formula  system  functional  remark  closest approach of the molecule's Hf to any inhibitor H atom [Å]  vertical position of the precursor's Hf atom relative to the topmost non-hydrogen atom of the unperturbed layer, positive above [Å]  Bader charge of the adsorbate [e]
bare W(110)  (cyclopentadienyl)tris(dimethylamido)hafnium adsorbed on a full inhibitor layer of octylphosphonic acid (bound by OctPO3H2 → PC8H18O3* + ½ H2; 5.4 per nm²), less one molecule per cell,, 1.48 nm² cell  r²SCAN+rVV10  the reference layer relaxed to a lower form  3.33  2.9  0.02
bare Cu(111)  HfCl4 adsorbed on a full inhibitor layer of benzenethiol (bound by PhSH → C6H5S* + ½ H2; 5.4 per nm²), less one molecule per cell,, 1.48 nm² cell  r²SCAN+rVV10  -  3.01  3.4  -0.01